Simulation summary

| compound | space group | case | functional | remark | result |
|---|---|---|---|---|---|
| β-N<sub>4</sub>Si<sub>3</sub> | P6<sub>3</sub>/m | Al<sub>Si</sub>-Va<sub>N</sub> pair, charge -1, spin 1/2, on the N site with 3 Si at a mean 1.73 Å, about Cs symmetry, nucleus: N with 3 Si at 1.72 to 1.75 Å, 4.55 Å from the atom with the most spin | PBEsol on HSE06 geometries | - | ¹⁴N Fermi contact hyperfine constant 28.0 MHz; ¹⁴N dipolar HFCC A<sub>dip</sub> (A∥ = A<sub>iso</sub> + 2A_dip) 4.03 MHz; ¹⁴N nuclear quadrupole coupling constant -1.98 MHz; ∫(ρ↑ − ρ↓) dV over the atom's Voronoi cell 0.085 electrons |
| Al<sub>2</sub>O<sub>3</sub> | - | recoiling O atom, corundum, CN = 4 (Al), 190 atoms, 0 K, one run with E<sub>PKA</sub> = 46.9 eV, direction [0.96 -1 0.04 0.74], 29° off a PKA-to-ligand vector, impact parameter b = 0.8 Å to O 2.6 Å ahead | r2SCAN molecular dynamics | - | t(E<sub>pot</sub>,max) 54.2 fs; PKA displacement magnitude Δr at maximum E<sub>pot</sub> 2.58 Å; minimum Al–Al distance reached in the cell 2.03 Å; minimum Al–O distance reached in the cell 1.18 Å; minimum O–O distance reached in the cell 1.11 Å |
| Langmuir–Hinshelwood reaction between C<sub>6</sub>H<sub>6</sub>* and O* giving cyclo[CCHCHCHCHCH]* and OH* on Ir(211) | - | - | RPBE//rev-vdW-DF2 | - | E<sub>act</sub> vs. separately adsorbed reactants 2.15 eV |
| glassy InGaZnO<sub>4</sub> | - | In atom (with a share of the trapped electrons; neighbours O at 2.10, 2.18 and 2.20 Å; nearest metal Zn at 2.66 Å; 2.08 Å from the defect) at an O vacancy (charge 0; the missing O was bonded to 2 Ga and 1 Zn; nearest metals In at 2.1 Å, Zn at 2.1 Å, Ga at 2.2 Å, Ga at 2.9 Å and In at 3.2 Å) | HSE06 on r2SCAN geometries | such values missed their lab check, which had only other elements; a learned potential made the glass | ¹¹⁵In quadrupole coupling C_Q (eQV_zz/h) -302 MHz; EFG tensor asymmetry 0.52 |
| first transition state in the aqueous cleavage of the Si-C bond of Si(OH)3-CH3 (a cluster model of a low-k organosilicate) by OH⁻ | - | 3 further explicit waters, etchant at 1 mol/L, associative path; at this point: Si-O forms | B3LYP-D4/C-PCM | - | Si–C_LG distance (LG: leaving group) 1.864 Å; magnitude of the imaginary wavenumber 168 cm^-1; incipient Si–O bond length 2.380 Å; forming bond–leaving group bond angle 83 ° |
| a-SiO<sub>2</sub> with 4.1 Si-CH<sub>3</sub> groups/nm² | - | etch step (*O)2Si(CH3)2 + H2O(g) → (*O)2Si(CH3)(OH) + CH4(g) (H2O replacing CH3), cleavage of the 1.85 Å bond of the Si initially coordinated by O at 1.64 and 1.65 Å and C at 1.84 and 1.85 Å, cell area 1.45 nm² | RPBE//r2SCAN+rVV10 | not checked against measurements; may include the release of crowding strain; one patch of a glass that a learned potential made; one site of one small amorphous model | ΔE<sub>rxn</sub> with reactants and products at infinite separation -1.20 eV; ΔE (separated reactants → adsorbed products) -1.01 eV |
| gas-phase dissociative ionization e⁻ + GaMeBr → GaMe⁺ + Br + 2 e⁻ | - | - | B2GP-PLYP-D3(BJ)//ωB97X-D3(BJ) | not checked against measurements | E<sub>th</sub> (thermochemical, 0 K) 10.15 eV |
| tetragonal SrTiO3 | I4/mcm | Al on Ti's site, charge -1 | r2SCAN | such values missed their lab check, which had only other elements | initial-state Sr 3d core-level binding energy shift relative to the pristine crystal for an atom 3.3 Å from the defect center -0.01 eV; initial-state chemical shift of the Sr 3d binding energy with respect to the defect-free host, averaged over 7 atoms located 3.4 Å from the center of the defect -0.01 eV; initial-state chemical shift of the Ti 2p binding energy with respect to the defect-free host, averaged over 2 atoms located 3.8 Å from the center of the defect -0.08 eV |
| gas-phase reaction CH3CH2I → C2H4 + HI | - | - | CCSD(T)//PBE0-D3(BJ) | the same calculation in ωB97M-V missed its lab check on main-group barriers | activation enthalpy at 298 K (one step) 228.6 kJ/mol |
| H_i near the a-HfO<sub>2</sub>/a-In<sub>3</sub>GaZn<sub>2</sub>O<sub>8</sub> interface | - | 0.6 Å into the amorphous HfO<sub>2</sub> from interface 1, bonded to 1 O in charge +1 and to 2 Hf + 1 Zn in charge -1, E<sub>F</sub> at the VBM of amorphous In<sub>3</sub>GaZn<sub>2</sub>O<sub>8</sub>, vs. H<sub>2</sub> molecules | HISS | one site in one model; not checked against measurements | E<sub>f</sub> (q = +1) -3.00 eV; E<sub>f</sub> (q = 0) 2.48 eV; E<sub>f</sub> (q = -1) 4.38 eV |
| TiF<sub>4</sub> on Si-terminated C54 TiSi<sub>2</sub>(111) with 17.6 preadsorbed Ti atoms per nm² | - | 1.36 nm² surface supercell | RPBE//rev-vdW-DF2 | the same calculation in rev-vdW-DF2 missed its lab check on clean surfaces; the program warned about an electronic state; it binds differently on the clean surface | coverage-induced change in adsorption energy from the clean surface (positive if weaker) -3.36 eV |
| Al(CH<sub>3</sub>)<sub>3</sub> on CH<sub>3</sub>-covered, Al-terminated θ-CuAl<sub>2</sub>(001) (CH<sub>3</sub> coverage 4.1 nm⁻²) | - | 1.46 nm² surface supercell | rev-vdW-DF2 | the surface itself rearranges | q<sub>Bader</sub>(ads) -0.20 e; adsorbate-induced work function change -0.09 eV; top harmonic vibrational frequency of the adsorbed species 3036 cm^-1 |
| Al<sub>3</sub>Ru<sub>2</sub> | I4/mmm | 0.2 at.% Ru-rich | r2SCAN + transition-state theory with r2SCAN vibrations | this method missed its lab check on diffusion in compounds; uses lower magnetic states in which it wasn't relaxed; a lower path may exist | local Arrhenius slope −k<sub>B</sub> ∂ln D/∂(1/T) at 300 °C for net-transport, non-tracer D of whole formula units within the basal plane 2.49 eV; log10 D of whole formula units (D in cm²/s, net transport, not tracer) at 100 °C, perpendicular to the c axis -36.7; log10 D of whole formula units (D in cm²/s, net transport, not tracer) at 300 °C, perpendicular to the c axis -24.9; log10 D of whole formula units (D in cm²/s, net transport, not tracer) at 400 °C, perpendicular to the c axis -21.7; D<sub>0</sub> for net transport of whole formula units (not tracer), ⟂ c 0.0009 cm²/s; basal-plane activation volume for net diffusive transport of whole formula units (not tracer diffusion) 0.49 atomic volumes |
| electron-impact fragmentation of V(SiH<sub>3</sub>)Cl<sub>3</sub> gas into a rearranged V(SiH<sub>3</sub>)Cl<sub>2</sub>⁺ cation and the atomic anion Cl⁻ | - | - | B2GP-PLYP-D3(BJ)//ωB97X-D3(BJ) | not checked against measurements; spin-contaminated | E<sub>th</sub> (thermochemical, 0 K) 7.10 eV |
| gas-phase reaction CH3NCHC(CH2)OH → CH2C(OH)CHN + CH3 | - | - | a collision-limit estimate on ωB97M(2)//PBE0-D3(BJ) with Lindemann falloff | not checked against measurements | upper bound on the rate constant as log10(k/s⁻¹), 300 °C, 100 Pa N<sub>2</sub> -12.0 |
| CCCCC* → CCCC* + C* on Si-terminated NbSi<sub>2</sub>(10-12) | - | - | harmonic transition-state theory on rev-vdW-DF2 | this method missed its lab check on barriers; the surface itself rearranges | log10 of the forward rate constant in s⁻¹ at 200 °C -0.8; log10 of the forward rate constant in s⁻¹ at 300 °C 1.5; log10 of the forward rate constant in s⁻¹ at 400 °C 3.2; log10(k<sub>rev</sub>/s⁻¹) at 300 °C, per site at unit coverages -2.3 |
| amorphous In-Ga-Zn oxide (In:Ga:Zn = 1:1:2) | - | O atom (neighbours Ga at 1.86 Å (which has 4 O), Zn at 1.93 Å (4 O), Zn at 1.98 Å (4 O), Zn at 2.27 Å (4 O); 2.73 Å from the defect) at an O vacancy (charge 0; the missing O was bonded to 1 Ga and 2 Zn; nearest metals Ga at 1.5 Å, Zn at 1.6 Å, Zn at 1.7 Å, Zn at 3.2 Å and Ga at 3.3 Å) | LAK with a full core hole on r2SCAN geometries | such values missed their lab check; a learned potential made the glass | O K-edge absorption onset shift relative to the same atom without the defect 0.11 eV; O K-edge NEXAFS centroid shift referenced to the same atom without the defect -0.08 eV |
| reaction MoCp(CO)2(NO)* → Mo(cyclo[CCHCHCHCH])(CO)2(NO)* + H* on Mo(110) precovered with 1.7 (Cp) per nm² | - | 1.75 nm² surface supercell | RPBE//rev-vdW-DF2 | the barrier may be too high, as the path starts above the reactants' lowest state | transition-state energy relative to the gas-phase reactant -0.60 eV |
| free-standing (112) slab of tetragonal (P42/nmc) HfO<sub>2</sub> with 12 cation layers | - | hkl relative to a 3.6 Å × 3.6 Å × 5.2 Å cell, unpassivated, symmetry enforced | r2SCAN+rVV10 | not checked against measurements; keeps its phase only while its symmetry is held | surface energy per unit area (mean of both faces) 2.10 J/m^2; energy with respect to the bulk monoclinic (P21/c) phase 524.3 meV per cation; relative energy (vs. this slab's lowest-energy structure found) 85 meV per cation; absolute vacuum-level difference between the two surfaces 0.00 eV |
| amorphous Ga-Zn-O with Ga:Zn = 1:5 | - | O atom (bonded to 1 Ga and 3 Zn; 3.82 Å from the defect) at interstitial H (charge +1; as a hydroxyl; nearest metals Zn at 2.3 Å, Zn at 2.4 Å, Zn at 2.5 Å, Zn at 2.7 Å and Zn at 3.0 Å) | LAK on r2SCAN geometries | such values missed their lab check; a learned potential made the glass | ¹⁷O QCC (C_Q) 3.24 MHz |
| anatase TiO<sub>2</sub> with 3 Ti replaced by Si in a supercell of 8 formula units | - | P2, one SQS, σ<sub>ij</sub> = 0 | DD-PBE0 on r2SCAN+rVV10 geometries | not checked against measurements | calculated bandgap energy 3.74 eV |
| amorphous indium gallium zinc oxide with an atomic ratio of In:Ga:Zn = 2:1:1 | - | O atom (bonded to 3 In and 1 Zn at 1.96 to 2.26 Å), quenched, defect-free, sample ID 2 | LAK on r2SCAN geometries | such values missed their lab check; a learned potential made the glass | ¹⁷O QCC (C_Q) 2.13 MHz |
| gas-phase DEA channel CF<sub>3</sub>SO<sub>3</sub>H + e⁻ → CF<sub>3</sub>SO<sub>2</sub> + OH⁻ | - | parent molecule: trifluoromethanesulfonic acid | PBE0-D3(BJ)//ωB97X-D3(BJ) | not checked against measurements | E<sub>th</sub> (thermochemical, 0 K) 2.03 eV |
| orthorhombic antipolar ZrO<sub>2</sub> (space group No. 61, Pbca) containing cerium on 9.38% of its cation sites | - | fully relaxed, single Zr<sub>29</sub>Ce<sub>3</sub>O<sub>64</sub> SQS | r2SCAN+rVV10 | - | average effective coordination number of Ce 6.8; average length of bonds to Ce 2.268 Å; average effective coordination number of Zr 6.8; average length of bonds to Zr 2.153 Å; average effective coordination number of O 3.4; average length of bonds to O 2.159 Å |